{"compound": "Hf-site Fe in free-standing 1T-HfSe2 single layer", "method": "HSE06", "remark": "depends on the cell's size; a hybrid suits the metal reservoir poorly; a lower bound, as the guest's own compounds aren't counted; not checked against measurements", "neutral defect formation energy (Hf-rich, Fe from bcc Fe) [eV]": 4.29, "neutral defect formation energy (Se-rich, Fe from bcc Fe) [eV]": -0.36}
{"compound": "the reaction H2O* + I* → HI* + OH* on Al-terminated D023-ZrAl3(110)", "method": "RPBE//rev-vdW-DF2", "remark": "not checked against measurements", "reaction energy for separately adsorbed reactants and products [eV]": 0.61}
{"compound": "W2C", "space_group": "P-31m", "system": "N trapped at a vacancy of W, N next to 5 W and 2 C, including the vacancy's formation, N taken from N2 gas, removed W referred to the pure element", "method": "RPBE on rescaled r2SCAN geometries", "remark": "not checked against measurements", "solution energy without ZPE correction [eV]": 1.84, "energy of solution corrected for zero-point vibrations using r2SCAN frequencies [eV]": 1.87}
{"compound": "TaC", "space_group": "Fm-3m", "system": "in shear on (111) along [11-2], other stresses relaxed", "method": "PBEsol", "remark": "not checked against measurements; in r2SCAN an instability sets in before the peak", "engineering shear strain at peak shear stress [%]": 49}